Calculated properties

orthorhombic molybdenum hemicarbide (space group Pbcn, orthorhombic), interstitial O diffusion, along the [001] axis of most rapid transport, exposed to H₂O and H₂ at 1 bar each, treated as a dilute solid solution with no compound precipitation
functional: r²SCAN + harmonic transition-state theory
remark: not checked against measurements; the lowest interstitial has a host atom off its site, which may take a high barrier to reach; in the undisturbed crystal it would dissolve less, bind to vacancies more strongly and perhaps move faster; reaching this path from the most stable site may cost more
log10 permeability in atoms/(m·s) at 100 °C: -16.4
log10 permeability in atoms/(m·s) at 400 °C: -0.3
log10 permeability in atoms/(m·s) at 800 °C: 7.4

anatase polymorph of TiO₂ with 1 Lu and 1 Ta incorporated substitutionally at Ti sites for every 16 formula units, most stable configuration found, fully relaxed, Pm symmetry, ideal anatase axes, a ≤ b
functional: r²SCAN+rVV10
remark: not checked against measurements; includes local shifts around the defects
average polar displacement of Ti along a: 0.006 angstrom
b component of the average Ti polar displacement: 0.000 angstrom
average polar shift of Ti in the c direction: 0.002 angstrom

uncovered InP(110) surface, reaction H2 → H* + H* (dissociative adsorption), 1.47 nm² slab cell
functional: r²SCAN+rVV10
remark: this method missed its lab check on barriers
ΔE‡ (from the adsorbed state): 1.46 eV
ETS relative to separated reactants: 1.36 eV
backward reaction barrier: 1.21 eV
max(Ej − Ei) over all states i and later states j of the reaction path: 1.46 eV

Ru(Me-amd)2(CO)2 adsorbed on Ru(10-15) precovered with 5.9 CH3 per nm², 1.69 nm² cell, Me-amd: N,N'-dimethylacetamidinate
functional: r²SCAN+rVV10//rev-vdW-DF2
remark: the same calculation in rev-vdW-DF2 missed its lab check on clean surfaces; the layer rearranges into a higher form than its reference, and a lower one may exist; an adsorbed state may be short-lived; the search may have missed a lower arrangement of the layer
shift in adsorption energy vs. the clean surface (positive if weaker): 3.78 eV

N dangling bond, backed by two Si, with its N atom replaced by Se, near the Si(001)/Si₄O₅N₂ interface, 3.7 angstroms inside the Si₄O₅N₂ (amorphous) from interface 2
functional: r2SCAN meta-GGA
remark: one site in one model; shallow levels aren't counted
single stable charge state over the full range of EF in the Si gap: 0.00 e

Mn diffusion along the coincidence interface of Cu(111) with two sheets of 2H-MoS2, domain-matched at 19:12 surface unit cells, 6.6° twist, MoS₂ carrying strains of -0.2% and -0.2%
functional: rev-vdW-DF2
remark: the same calculation in r2SCAN missed its lab check; an idealized interface
E_segr vs the solute in its ground-state site in bulk Cu (<0 = bound): -0.05 eV

missing oxygen atom in amorphous In-Zn oxide with an In-to-Zn atomic ratio of 1:1, 162-atom supercell, sample 5
functional: r²SCAN + transition-state theory
remark: a learned potential made the glass; not checked against measurements; corrected for the glass's own relaxation
log₁₀(D₀ / cm² s⁻¹) for charge state +2, 100–400 °C: -2.7

PtI2 adsorbed on Pt(111)
functional: r²SCAN+rVV10//rev-vdW-DF2
remark: the same calculation in rev-vdW-DF2 missed its lab check on binding energies
harmonic Gibbs free energy of adsorption at 10 Pa and 200 °C: -3.59 eV
harmonic Gibbs free energy of adsorption at 10 Pa and 300 °C: -3.32 eV
harmonic Gibbs free energy of adsorption at 10 Pa and 400 °C: -3.05 eV

atomic N on Cl-precovered Ir(111) (7.8 Cl/nm²), simulation cell of 1.03 nm² in the surface plane
functional: optB88-vdW//rev-vdW-DF2
remark: the same calculation in rev-vdW-DF2 missed its lab check on clean surfaces; the layer rearranges into a higher form than its reference, and a lower one may exist; the search may have missed a lower arrangement of the layer
E_form using NH₃ gas and H₂ gas as references: 1.57 eV
shift in adsorption energy vs. the clean surface (positive if weaker): 1.06 eV

hydroxylated monoclinic HfO₂(-111) with terminal and bridging OH densities of 2.3 and 2.3 nm⁻² respectively, band of the O-H stretch of OH bonded to Al and Hf (one mode per cell) at the reacting site after the step O-H* + AlMe3 → O-AlMe2* + CH4, lateral cell size 1.3 nm²
functional: DFT (PBEsol)
remark: such values missed their lab check in r2SCAN+rVV10; the product may have lower forms
harmonic vibrational wavenumber ν̃: 3624 cm^-1

low quartz (silicon(IV) oxide), Zr_Si-Vac_O, total spin moment of 0 μB in the +2 charge state and 1 μB in the +1 charge state, with a metastable structure in the +1 charge state
functional: DD-r²SCAN
remark: it has rearranged away from the named sites; one charge is never the lowest (negative U); an unsure charge correction; one vibration describes it poorly; such values missed their lab check
Huang–Rhys factor for lattice relaxation after the charge-state change +1 → +2, evaluated in charge state +2: 45
effective harmonic phonon energy of the q = +2 potential energy curve in the +2/+1 configuration coordinate diagram: 25 meV
Huang–Rhys factor for lattice relaxation after the charge-state change +2 → +1, evaluated in charge state +1: 75
effective harmonic phonon energy of the q = +1 potential energy curve in the +2/+1 configuration coordinate diagram: 24 meV
emission linewidth at 0 K for hole capture by the +1 charge state: 0.49 eV

SiH₂Cl₂* → SiHCl₂* + H* elementary reaction on Si-terminated IrSi ((011) facet, axes b < a < c) with an F precoverage of 10.2 per nm², simulation cell of 1.57 nm² in the surface plane
functional: r²SCAN+rVV10//rev-vdW-DF2
remark: the same calculation in rev-vdW-DF2 missed its lab check on clean surfaces' barriers; the layer has a lower arrangement that the search missed; the surface itself rearranges; counts from the reactant's rearranged layer; the search may have missed a lower arrangement of the layer; may include a further rebuilding of the surface; it binds differently on the clean surface
ΔEa,app (covered − clean), with gas-phase reference states: 0.72 eV

aqueous conversion of [Pb(C2H7O7P2)(H2O)4]⁺ (pentagonal pyramidal, singlet, ligand bound by 2 phosphoryl O, protonated at alcohol O and phosphoryl O ×3) to [Pb(C2H7O7P2)(H2O)2]⁺ (seesaw, singlet, ligand bound by 2 phosphoryl O, protonated at alcohol O and phosphoryl O ×3), balanced by liquid water; ligand, in any protonation state: 1-hydroxyethane-1,1-diphosphonate
functional: ωB97M-V/SMD//B3LYP-D4 with 12 explicit outer waters and a learned potential's vibrations
remark: not checked against measurements; unsure by about 10 kJ/mol
ΔG° at 25 °C: 19.0 kJ/mol

amorphous In-Ga-Zn-O (In:Ga:Zn = 1:3:2), O atom (bonded to 2 Ga and 1 Zn; 3.83 Å from the defect) at an O vacancy with one H 3.9 Å away (charge -1; as H on metal; the missing O was bonded to 1 Ga and 3 Zn; the metals nearest to the vacant site are Ga at 1.6 Å, Zn at 1.6 Å, Ga at 2.0 Å, Ga at 3.2 Å and Ga at 3.3 Å)
functional: LAK on r²SCAN geometries
remark: such values missed their lab check; a learned potential made the glass; it may ionize in a larger cell; metals trap two of the electrons, and in HSE06 such forms are almost never as stable as charge +1
NQCC C_Q for ¹⁷O: 4.47 MHz

amorphous In-Zn oxide (In:Zn = 2:1), O atom (bonded to 4 In; 3.93 Å from the defect) at an O vacancy holding one H (charge +1; as H on metal; the missing O was bonded to 3 In and 1 Zn; nearest metals Zn at 2.0 Å, In at 2.1 Å, In at 2.2 Å, In at 2.8 Å and In at 3.5 Å)
functional: r2SCAN meta-GGA
remark: not checked against measurements; a learned potential made the glass; without the cell's charged background, about 0.2 eV higher per unit of positive charge; with the core hole its sign may differ
initial-state O 1s core-level shift (CLS) from the mean O binding energy in the defect-free film: 0.23 eV
initial-state chemical shift of the O 1s XPS binding energy from the same atom's defect-free value: -0.07 eV

*Mo(CH₂CHCHCH₂)₃ → *Mo(CH₂CHCHCH₂)₂ + *CH₂CHCHCH₂ on Mo(110) (CH₂CHCHCH₂ precoverage 1.7 nm⁻²), simulation cell of 1.75 nm² in the surface plane
functional: harmonic transition-state theory on RPBE//rev-vdW-DF2
remark: the barrier may be far too high, as the path may not begin at the reactant's lowest pose; a lower path, on which other bonds change too, may exist; any barrier to entering the layer is left out; only an estimate, as no saddle converged; may be too fast, as any rise to the separated fragments isn't counted
base-10 logarithm of the reaction probability per incident gas molecule at 300 °C, if not blocked by the layer: -16.8